compound	symmetry	system	functional	remark	result
amorphous In-Ga-Zn-O (In:Ga:Zn = 1:3:6)	-	O atom (of a hydroxyl; neighbours In at 2.10 Å (which has 5 O), Zn at 2.26 Å (5 O), In at 2.28 Å (5 O); H at 0.990 Å; 0.99 Å from the defect) at an O vacancy holding two H (charge +2; as one H on metal and a hydroxyl; the missing O was bonded to 3 In and 1 Zn; nearest metals In at 2.2 Å, In at 2.4 Å, Zn at 2.5 Å, In at 3.1 Å and In at 3.2 Å)	r2SCAN ΔSCF	a learned potential made the glass; without the cell's charged background, about 0.2 eV higher per unit of positive charge	ΔBE(O 1s) relative to the O mean in the defect-free film 1.13 eV
non-crystalline In-Ga oxide of metal composition In:Ga = 1:2	-	O atom (neighbours Ga at 1.91 Å (which has 4 O), Ga at 1.95 Å (4 O), In at 2.15 Å (5 O); 1.7 Å from the defect) at an O vacancy (charge +2; the missing O was bonded to 1 In and 2 Ga; nearest metals Ga at 1.8 Å, In at 2.1 Å, Ga at 2.6 Å, Ga at 3.2 Å and In at 3.3 Å)	HSE06 ΔSCF on r2SCAN geometries	not checked against measurements; a learned potential made the glass; includes a lasting rearrangement of the glass; without the cell's charged background, about 0.2 eV higher per unit of positive charge	ΔBE(O 1s) relative to the O mean in the defect-free film 0.54 eV
SiO2 on Si(001)	-	O atom (bonded to 2 Si at 1.59 to 1.66 Å with an angle of 152°; 3.5 Å from the defect's centre; 0.7 Å into the Si from the interface) at P on Si's site with added H (charge +2; 2.7 Å into the Si from the interface) in a stack	r2SCAN ΔSCF on HSE06 geometries	atoms' shifts narrowly missed their lab check; one small model of the interface; includes this model's interface dipole	ΔE_B(O 1s) referenced to the average line position inside the a-SiO2 layer without the defect -0.02 eV
amorphous HfO2 on amorphous Al2O3	-	O atom (bonded to 2 Al at 1.74 to 2.12 Å and 1 Hf at 1.99 Å; 0.5 Å into the amorphous Al2O3 from the interface) in a stack	r2SCAN ΔSCF on HSE06 geometries	atoms' shifts narrowly missed their lab check; one small model of the interface	O 1s core-level shift with respect to the mean binding energy in the a-Al2O3 interior 0.08 eV
HfO2/SiO2/Si0.75Ge0.25(001) (channel strained to Si)	-	O atom (bonded to 2 Si at 1.61 to 1.63 Å with an angle of 143°; 4.8 Å from the defect's centre; 1.1 Å into the amorphous SiO2 from the Si0.75Ge0.25/SiO2 interface at the channel's upper face) at a Si vacancy with added 3 H (charge 0; spin moment 1 μB; 2.9 Å into the Si0.75Ge0.25 from the Si0.75Ge0.25/SiO2 interface at the channel's upper face) in a stack	PBEsol ΔSCF on HSE06 geometries	atoms' shifts narrowly missed their lab check; one small model of the interface; the alloy is an ordered stand-in; the mean of any spin-split line	ΔBE (O 1s, same atom, with defect minus without) 0.01 eV
amorphous In2O3 (a-In2O3)	-	O atom (neighbours In at 2.05 Å (which has 4 O), In at 2.09 Å (5 O), In at 2.10 Å (6 O); 2.91 Å from the defect) at an O vacancy (charge 0; the missing O was bonded to 4 In; nearest metals In at 1.9 Å, In at 2.1 Å, In at 2.3 Å, In at 2.8 Å and In at 3.9 Å)	r2SCAN ΔSCF	not checked against measurements; a learned potential made the glass; the structure isn't a minimum in HSE06; it may ionize in a larger cell	ΔBE(O 1s) relative to the O mean in the defect-free film -0.20 eV
amorphous HfO2 on an amorphous InGa3Zn2O8 substrate	-	O atom (bonded to 3 Hf at 2.05 to 2.30 Å; 2.6 Å from the defect's centre; 1.7 Å into the amorphous HfO2 from the interface) at an O vacancy (charge +2; 1.1 Å into the amorphous HfO2 from the interface) in a stack	r2SCAN ΔSCF on HSE06 geometries	atoms' shifts narrowly missed their lab check; one small model of the interface; includes a wider rearrangement of the stack	ΔE_B(O 1s) referenced to the average line position inside the a-HfO2 layer without the defect 0.57 eV
ZrSiO4	I41/amd	P on Si's site next to a vacancy of Zr, charge -1, atom: O with 1 O at 1.49 Å and 1 Si at 1.70 Å, 1.9 Å from the defect	r2SCAN ΔSCF	such values missed their lab check; less sure, as charge may have moved towards the hole	binding-energy shift of the O 1s photoemission peak from its position in the defect-free material 1.73 eV; core-hole screening component of the oxygen 1s XPS chemical shift vs. the defect-free crystal -0.12 eV
TiN(001)/HfO2(010)/TiN(001) heterostructure with HfO2 in the monoclinic phase	-	O atom (bonded to 2 Hf at 2.01 to 2.04 Å and 1 Ti at 2.14 Å; 3.0 Å from the defect's centre; 2.1 Å into the monoclinic HfO2(010) from the electrode's outer plane) at Al on Hf's site (3.3 Å into the monoclinic HfO2(010) from the electrode's outer plane) in a stack	LAK ΔSCF on r2SCAN geometries	atoms' shifts narrowly missed their lab check; one small model of the interface; the stack has a lower, rebuilt form; the shift's zero is unsure by a few tenths of an eV	oxygen 1s core-electron binding energy relative to its average between 3 and 5.5 Å from the metal in defect-free monoclinic HfO2(010) -0.51 eV
amorphous HfO2 on an amorphous In3GaZn2O8 substrate	-	O atom (bonded to 1 Ga at 1.94 Å, 2 In at 2.20 to 2.24 Å and 1 Hf at 2.37 Å; 4.3 Å from the defect's centre; 1.1 Å into the amorphous In3GaZn2O8 from the interface) at an O vacancy (charge +2; 0.5 Å into the amorphous In3GaZn2O8 from the interface) in a stack	PBEsol ΔSCF on HSE06 geometries	atoms' shifts narrowly missed their lab check; one small model of the interface; includes a wider rearrangement of the stack	ΔBE (O 1s, same atom, with defect minus without) 0.59 eV; initial-state component of the O 1s CLS vs. the same atom in the defect-free cell 0.46 eV; O 1s chemical shift due to final-state effects, relative to the same atom in the defect-free system 0.13 eV
amorphous In-Ga-Zn-O (In:Ga:Zn = 3:2:1)	-	O atom (of a hydroxyl; neighbours In at 2.21 Å (which has 6 O), In at 2.22 Å (5 O), In at 2.55 Å (4 O); H at 0.969 Å; 0.97 Å from the defect) at interstitial H (charge -1; as a hydroxyl; nearest metals In at 2.6 Å, Ga at 2.6 Å, In at 2.6 Å, In at 2.6 Å and Ga at 2.9 Å)	HSE06 ΔSCF on r2SCAN geometries	a learned potential made the glass; it may ionize in a larger cell; metals trap two of the electrons, and in HSE06 such forms are almost never as stable as charge +1; without the cell's charged background, about 0.2 eV higher per unit of positive charge	ΔBE(O 1s) relative to the O mean in the defect-free film 0.87 eV
amorphous In-Ga-Zn-O (In:Ga:Zn = 2:1:1)	-	O atom (neighbours Ga at 1.79 Å (which has 4 O), Ga at 1.89 Å (5 O), In at 2.13 Å (6 O); 3.44 Å from the defect) at an O vacancy holding two H (charge 0; as two H on metals; the missing O was bonded to 1 In, 2 Ga and 1 Zn; nearest metals Ga at 1.7 Å, Zn at 1.8 Å, In at 2.2 Å, Ga at 3.1 Å and In at 3.7 Å)	r2SCAN ΔSCF	not checked against measurements; a learned potential made the glass	ΔBE(O 1s) relative to the O mean in the defect-free film -0.28 eV
m-hafnium oxide	-	Ba_Hf–Cu_i center, charge -3, atom: O with 1 Cu at 1.98 Å, 2 Hf at 2.03 to 2.11 Å, 1 O at 2.55 Å and 1 Ba at 2.59 Å, 2.0 Å from the defect	r2SCAN ΔSCF	such values missed their lab check	O 1s core-level shift relative to the same site in the perfect crystal -1.27 eV; O 1s core-level shift with respect to the site-averaged pristine bulk value -1.52 eV; initial-state O 1s binding-energy shift with respect to the corresponding site in the pristine crystal -0.81 eV; core-hole screening component of the oxygen 1s XPS chemical shift vs. the same crystallographic site in the defect-free crystal -0.46 eV
amorphous HfO2 on an amorphous SiO2 substrate	-	O atom (bonded to 3 Hf at 1.99 to 2.24 Å; 3.6 Å from the defect's centre; 3.1 Å into the amorphous HfO2 from the interface) at interstitial O (charge +2; 5.4 Å into the amorphous HfO2 from the interface) in a stack	PBEsol ΔSCF on HSE06 geometries	atoms' shifts narrowly missed their lab check; one small model of the interface; includes a wider rearrangement of the stack	ΔBE (O 1s, same atom, with defect minus without) 0.13 eV; initial-state component of the O 1s CLS vs. the same atom in the defect-free cell 0.07 eV; O 1s chemical shift due to final-state effects, relative to the same atom in the defect-free system 0.06 eV
non-crystalline Ga-Zn oxide of metal composition Ga:Zn = 2:1	-	O atom (neighbours Ga at 1.87 Å (which has 4 O), Ga at 1.88 Å (5 O), Zn at 1.96 Å (3 O)), undefected host, quenched structure no. 4	HSE06 ΔSCF on r2SCAN geometries	not checked against measurements; a learned potential made the glass	ΔBE(O 1s) relative to the O mean in the defect-free film 0.25 eV
amorphous Al2O3 on single-layer WSe2	-	O atom (bonded to 1 H at 0.96 Å and 1 Al at 1.76 Å with an angle of 111°; 2.9 Å from the defect's centre; 0.9 Å into the amorphous Al2O3 from the interface) at an O dangling bond (backed by one Al) (charge -1; 1.7 Å into the amorphous Al2O3 from the interface) in a stack	PBEsol ΔSCF on HSE06+D3(BJ) geometries	atoms' shifts narrowly missed their lab check; one small model of the interface; includes a wider rearrangement of the stack; a bond of the stack has broken; the defect has rebonded away from its first site	ΔBE (O 1s, same atom, with defect minus without) -3.39 eV; initial-state component of the O 1s CLS vs. the same atom in the defect-free cell -2.91 eV; O 1s chemical shift due to final-state effects, relative to the same atom in the defect-free system -0.48 eV
non-crystalline In-Zn oxide of metal composition In:Zn = 1:5	-	O atom (neighbours Zn at 1.97 Å (which has 4 O), In at 2.06 Å (4 O), In at 2.10 Å (5 O); 2.43 Å from the defect) at an O vacancy holding one H (charge +1; as H on metal; the missing O was bonded to 2 In and 2 Zn; nearest metals Zn at 1.9 Å, In at 2.2 Å, In at 2.4 Å, Zn at 2.7 Å and Zn at 3.6 Å)	r2SCAN ΔSCF	not checked against measurements; a learned potential made the glass; without the cell's charged background, about 0.2 eV higher per unit of positive charge	ΔBE(O 1s) relative to the O mean in the defect-free film 0.21 eV
reduced-density amorphous InGaZnO4 (ρ = 5.24 g cm⁻³)	-	O atom (of a hydroxyl; neighbours Ga at 1.88 Å (which has 4 O), In at 2.18 Å (6 O); H at 0.969 Å; 0.97 Å from the defect) at interstitial H (charge +1; as a hydroxyl; nearest metals Ga at 2.4 Å, In at 2.6 Å, Zn at 2.7 Å, Ga at 2.9 Å and Zn at 3.4 Å)	LAK ΔSCF on r2SCAN geometries	a learned potential made the glass; without the cell's charged background, about 0.2 eV higher per unit of positive charge	ΔBE(O 1s) relative to the O mean in the defect-free film 2.27 eV
amorphous In-Ga-Zn-O (In:Ga:Zn = 1:4:1)	-	hydroxyl's O at interstitial H (charge +1)	HSE06 ΔSCF on r2SCAN geometries	a learned potential made the glass; without the cell's charged background, about 0.2 eV higher per unit of positive charge; some sites include a lasting rearrangement of the glass	O 1s core-level binding energy shift relative to the O average in the defect-free film, averaged over the 3 sites bonded to 1 In and 2 Ga 1.49 eV; O 1s core-level shift (CLS) averaged over the 4 sites with 1 In, 1 Ga and 1 Zn as bonded neighbours, referenced to the mean O binding energy in the defect-free film 1.55 eV
amorphous In-Ga-Zn-O (In:Ga:Zn = 4:1:1)	-	O atom (of a hydroxyl; neighbours In at 2.28 Å (which has 6 O), In at 2.41 Å (6 O), In at 2.48 Å (6 O); H at 0.965 Å; 0.97 Å from the defect) at interstitial H (charge +1; as a hydroxyl; nearest metals In at 2.7 Å, Zn at 2.7 Å, Zn at 2.8 Å, In at 2.8 Å and In at 2.9 Å)	LAK ΔSCF on r2SCAN geometries	a learned potential made the glass; without the cell's charged background, about 0.2 eV higher per unit of positive charge	ΔBE(O 1s) relative to the O mean in the defect-free film 1.81 eV
pristine hexagonal La2O3(0001)	-	O atom (in OH; bonded to H, and to 3 La of the surface; donating an H bond to O) of reacted H2O2 (split into 2 × OH (on La)), adsorbate coverage of 0.83 per nm²	r2SCAN ΔSCF on r2SCAN+rVV10 geometries	not checked against measurements; other products may be lower; a little less sure, as it converged slowly	O 1s BE shift (ref. O bound to H and O in H2O2 gas) -5.74 eV; final-state effect on the O 1s CLS relative to gaseous H2O2 (O bonded to H and O) -2.97 eV
o-phase Hf0.5Zr0.5O2(100) on an amorphous SiO2 layer	-	O atom (bonded to 1 Si at 1.62 Å, 1 Hf at 2.07 Å and 1 Zr at 2.45 Å; 3.1 Å from the defect's centre; 0.1 Å into the orthorhombic Hf0.5Zr0.5O2 from the interface) at an O vacancy with added F (charge -1; 0.7 Å into the orthorhombic Hf0.5Zr0.5O2 from the interface) in a stack	r2SCAN ΔSCF on HSE06 geometries	atoms' shifts narrowly missed their lab check; one small model of the interface; the alloy is an ordered stand-in	ΔBE (O 1s, same atom, with defect minus without) -0.46 eV
amorphous In-Ga-Zn oxide (In:Ga:Zn = 2:1:2)	-	O atom (neighbours Zn at 1.86 Å (which has 4 O), Zn at 1.95 Å (4 O), In at 2.02 Å (5 O); 2.81 Å from the defect) at an O vacancy holding one H (charge -1; as H on metal; the missing O was bonded to 1 Ga and 3 Zn; nearest metals Zn at 1.7 Å, Ga at 2.1 Å, Zn at 2.5 Å, Zn at 2.8 Å and In at 2.8 Å)	LAK ΔSCF on r2SCAN geometries	not checked against measurements; a learned potential made the glass; it may ionize in a larger cell; metals trap two of the electrons, and in HSE06 such forms are almost never as stable as charge +1; without the cell's charged background, about 0.2 eV higher per unit of positive charge	ΔBE(O 1s) relative to the O mean in the defect-free film -0.22 eV
amorphous In-Zn oxide (In:Zn = 1:2)	-	O atom (neighbours Zn at 2.04 Å (which has 4 O), Zn at 2.09 Å (4 O), In at 2.11 Å (5 O), In at 2.15 Å (6 O)), defect-free, quenched sample 3	r2SCAN ΔSCF	not checked against measurements; a learned potential made the glass	ΔBE(O 1s) relative to the O mean in the defect-free film 0.08 eV
non-crystalline Ga-Zn oxide of metal composition Ga:Zn = 1:5	-	O atom (of a hydroxyl; neighbours Zn at 1.98 Å (which has 4 O), Zn at 2.02 Å (4 O), Zn at 2.03 Å (4 O); H at 1.008 Å; 1.01 Å from the defect) at interstitial H (charge +1; as a hydroxyl; nearest metals Zn at 2.4 Å, Zn at 2.5 Å, Zn at 2.5 Å, Zn at 2.6 Å and Zn at 2.6 Å)	LAK ΔSCF on r2SCAN geometries	a learned potential made the glass; without the cell's charged background, about 0.2 eV higher per unit of positive charge	ΔBE(O 1s) relative to the O mean in the defect-free film 1.20 eV
pristine Cu2O(111)	-	O atom (bonded to C, and to 2 Cu of the surface) of intact adsorbed Mo(CO)6, adsorbate coverage of 0.81 per nm²	PBEsol ΔSCF on r2SCAN+rVV10 geometries	not checked against measurements; another termination may be more stable; the surface is metastable, as it has a lower form; partly dissociated, with a bond stretched by over 18%; includes a rearrangement of the slab; a bond of the surface opens; less sure, as electrons probably drifted into a level that the hole pulls down	shift in O 1s binding energy from O bonded to C in gaseous hexacarbonylmolybdenum -3.20 eV
amorphous Al2O3 on an amorphous InGaZn4O7 substrate	-	added O atom (bonded to 1 O at 1.46 Å and 1 Al at 1.80 Å with an angle of 105°; 0.3 Å into the amorphous Al2O3 from the interface) at interstitial O (charge 0; 0.3 Å into the amorphous Al2O3 from the interface) in a stack	HSE06 ΔSCF	atoms' shifts narrowly missed their lab check; one small model of the interface	ΔE_B(O 1s) referenced to the average line position inside the a-Al2O3 layer without the defect 1.57 eV
hydroxylated α-Al2O3(0001), with 15.3 bridging OH per nm²	-	O atom (bonded to C and Nb; accepting 2 H bonds from O; one of 5 alike) of intact adsorbed Nb(OEt)5, coverage 0.73 per nm²	HSE06 ΔSCF on r2SCAN+rVV10 geometries	not checked against measurements	core-level O 1s binding-energy shift (relative to O bonded to C and Nb in gaseous Nb(OEt)5) -0.86 eV
SiO2 on 4H-SiC(1-100)	-	O atom (bonded to 1 H at 1.04 Å and 2 Si at 1.74 to 1.79 Å; bonded to the added H; 0.4 Å into the amorphous SiO2 from the interface) at interstitial H (charge +1; 1.3 Å into the amorphous SiO2 from the interface) in a stack	PBEsol ΔSCF on HSE06 geometries	atoms' shifts narrowly missed their lab check; one small model of the interface	ΔBE (O 1s, same atom, with defect minus without) 2.68 eV; initial-state component of the O 1s CLS vs. the same atom in the defect-free cell 2.56 eV; O 1s chemical shift due to final-state effects, relative to the same atom in the defect-free system 0.12 eV
monoclinic zirconia	P21/c	Cl_O defect, charge +3, on the O site with 3 Zr at 2.05 to 2.16 Å, atom: O with 1 Cl at 1.80 Å and 3 Zr at 2.21 to 2.39 Å, 1.8 Å from the defect	HSE06 ΔSCF on r2SCAN geometries	such values missed their lab check; metastable, as the same atoms form a lower defect	O 1s core-level shift relative to the same site in the perfect crystal 2.18 eV; O 1s core-level shift with respect to the site-averaged pristine bulk value 1.93 eV
ZrO2 on SiO2/Si(001)	-	O atom (bonded to 2 Si at 1.64 Å with an angle of 149°; 1.6 Å from the defect's centre; at the Si/SiO2 interface at the channel's lower face) at a Si dangling bond (backed by two Si and one O) (charge 0; spin moment 1 μB; 0.5 Å into the Si from the Si/SiO2 interface at the channel's lower face) in a stack	HSE06 ΔSCF	atoms' shifts narrowly missed their lab check; one small model of the interface; the mean of any spin-split line	ΔBE (O 1s, same atom, with defect minus without) -0.08 eV
α-cristobalite SiO2(101) with 4.9 single silanols per nm²	-	O atom (in C4H12NO3Si; bonded to H and O; donating an H bond to O) of the adsorbed product of the step O-SiH2(NEt2)* + O3 → O-SiH2(NEtCHMe-OOOH)* (earlier: SiH2(NEt2)2 binds at O-H and loses NEt2 as HNEt2), coverage 0.61 per nm²	PBEsol ΔSCF on r2SCAN+rVV10 geometries	not checked against measurements; the product may have lower forms; less sure, as electrons probably drifted into a level that the hole pulls down	O 1s core-electron binding energy shift (ΔCEBE) relative to O bound to O in an isolated O3 molecule -2.45 eV